First-principles data

## aluminium nitride (AlN), nearest-neighbor Ca_Al–Zn_Al pair, charge 0, spin 1, about C1 symmetry, nucleus: Ca with 5 N at 2.17 to 2.82 Å, part of the defect, 2.23 Å from the atom with the most spin
HSE06 results
remark: the isotropic part lacks core polarization
principal ⁴³Ca hyperfine value (smallest in size): -11.8 MHz
principal ⁴³Ca hyperfine value (middle in size): -17.5 MHz
principal ⁴³Ca hyperfine value (largest in size): -25.0 MHz

## Mg diffusion along the coincidence interface of Cu(111) with bcc Ta(110), 14:10 coincidence cell, rotation angle 10.2°, Ta strained by 3.1% and -2.7%
r2SCAN results
remark: this method missed its lab check; an idealized interface
segregation energy from its most stable site in bulk Cu (negative if bound): -0.16 eV

## (111) facet of In₂O₃ in the bixbyite structure, hydroxylated to 3.4 bridging OH per nm², C atom (in C4H10Ga; bonded to 2 H, C and Ga; C-C 1.53 Å, C-Ga 1.98 Å) of the adsorbed product of the step O-H* + GaEt3 → O-GaEt2* + C2H6, at a coverage of 0.56/nm²
HSE06 ΔSCF on r2SCAN+rVV10 geometries results
remark: its lab check passed, but had no case like this; the product may have lower forms
core-level C 1s binding energy (from the vacuum level of the adsorbate-free surface, calibrated to one measured line): 288.31 eV

## a Si dangling bond (backed by three O) near the interface of SiO2 on Si(110), 4.3 Å into the amorphous SiO2 from interface 2, total charge 0, reaction: Si-H + HF → Si-F + H2
RPBE + transition-state theory with a kT/h prefactor results
remark: one path at one site in one model; not checked against measurements
log10 of the zero-point-corrected reverse rate per second (at 125 °C): -19.1
log10 of the zero-point-corrected reverse rate per second (at 400 °C): -5.8

## β-Si₃N₄(0001) (NH₂: 6.0 nm⁻², NH: 6.0 nm⁻²), band of the antisymmetric C-H stretch of CH3 bonded to N (the lower in wavenumber of 2 such; 4 modes per cell) at the reacting site before the step N-Hf(NH2)(NMe2)2* + NH3 → N-Hf(NH2)2(NMe2)* + HNMe2 (earlier: Hf(NMe2)4 binds at N-H and loses NMe2 as HNMe2, then NH3 replaces the grafted group's NMe2 with NH2, releasing HNMe2), lateral cell size 1.5 nm²
PBEsol results
remark: not checked against measurements
infrared intensity (per cell, field normal to the surface): 100 km/mol

## reaction CH₃OH* → CH₂OH* + H* on Ru(10-15) precovered with 2.2 TMM per nm², 1.35 nm² cell, tmm: trimethylenemethane
rev-vdW-DF2 results
remark: the layer has a lower arrangement that the search missed; the barrier may be far too high, as the path may not begin at the reactant's lowest pose; counts from the reactant's rearranged layer; the top may be too high, as its layer is in a higher form than the reactant's; the search may have missed a lower arrangement of the layer
C-H distance in the transition state (breaking bond): 1.42 Å
magnitude of the transition state's imaginary frequency (rigid slab): 850 cm-1
net Bader charge on the adsorbate in the transition state: -0.15 e
zero-point correction to the forward barrier: -0.15 eV

## amorphous In-Zn mixed oxide with a molar In-to-Zn ratio of 2:1, O atom (neighbours In at 2.10 Å (which has 5 O), In at 2.11 Å (3 O), In at 2.29 Å (6 O); 2.41 Å from the defect) at an O vacancy (charge 0; the missing O was bonded to 4 In; nearest metals In at 1.7 Å, In at 2.4 Å, In at 2.5 Å, In at 2.8 Å and Zn at 3.7 Å)
HSE06 on r2SCAN geometries results
remark: such values missed their lab check; a learned potential made the glass; includes a lasting rearrangement of the glass
quadrupole coupling C_Q of ¹⁷O: 5.40 MHz
field-gradient asymmetry η: 0.78

## aluminium (Al) (space group Fm-3m), H adatom on the (111) surface, (332) vicinal, no reconstruction, B step close-packed with triangular microfacet, terrace 13.1 Å, θ = 1 H per 8.5 Å of step, step-bound H in fcc hollow, Al coordination 1 (terrace), 2 (step edge)
PBEsol results
height above the unrelaxed step edge: 0.93 Å
offset from the unrelaxed step edge towards the lower terrace: -0.92 Å
shortest H-Al distance: 1.91 Å

## ScCp3 adsorbed on Sc/Si-terminated ScSi(010) (axes c < a < b)
optB88-vdW//rev-vdW-DF2 results
remark: the same calculation in rev-vdW-DF2 missed its lab check; an adsorbate's ring lies on the surface, and has nearly left its metal
adsorption energy (negative if bound): -2.09 eV

## a-Si:H with 10 at.% H (H₁₂Si₁₀₈ model), reaction Si-Si + H2S → Si-SH + H-Si of one molecule with one Si-Si bond, one 2.39 Å Si–Si′ bond selected for low TS energy, attacked Si with 4 Si nearest neighbors, leaving Si′ with 4, ∠Si–Si′–Si = 94°, 120°, 124° from this bond
transition-state theory on r2SCAN+rVV10 results
remark: not checked against measurements; a learned potential made the glass; other bonds change too; may be several orders of magnitude too high; no tunnelling or back reaction
log10 of the rate constant in s⁻¹ (once the molecule is beside the bond, 25 °C): 1.0

## low-density a-InGaZnO₄ (ρ = 5.24 g/cm³), O atom (neighbours Ga at 1.82 Å (which has 4 O), Zn at 1.99 Å (5 O), In at 2.05 Å (6 O)), undefected host, quenched structure no. 5, broadening width 1 eV, energies corrected to reproduce the experimental peak in ZnO
LAK with a full core hole on r2SCAN geometries results
remark: such values missed their lab check; a learned potential made the glass
onset of the O K-edge absorption (where the cross-section reaches 0.25 Mb): 531.92 eV
centroid of the O K-edge absorption (over 528 to 548 eV): 538.90 eV
peak energy of the O K-edge absorption (1st of 5 peaks): 533.5 eV
peak energy of the O K-edge absorption (2nd of 5 peaks): 537.1 eV
peak energy of the O K-edge absorption (3rd of 5 peaks): 539.0 eV
peak energy of the O K-edge absorption (4th of 5 peaks): 542.8 eV

## (101) surface of α-cristobalite SiO₂ with 4.9 Q³ silanols per nm², reaction Ga-O-H* + SiCl4 → Ga-O-SiCl3* + HCl (next cycle's ligand exchange; following O-H* + GaMe3 → O-GaMe2* + CH4 and then O-GaMe2* + H2O → O-GaMe(OH)* + CH4 and then O-GaMe(OH)* + H2O → O-Ga(OH)2* + CH4; the grafted Ga is bonded to one O and one OH of the surface), periodic cell with a 1.63 nm² cross section
HSE06-D3(BJ)//r2SCAN+rVV10 results
remark: not checked against measurements; the starting surface has a lower form
adsorption energy before reaction (negative if bound): -0.58 eV
reaction energy (from the separated reactants to the separated products): -0.62 eV
reaction energy (from the separated reactants to the separated products, at the best site found): -0.75 eV
reaction energy (from the separated reactants to the adsorbed products, before desorption): -1.01 eV
desorption energy of the gaseous product: 0.39 eV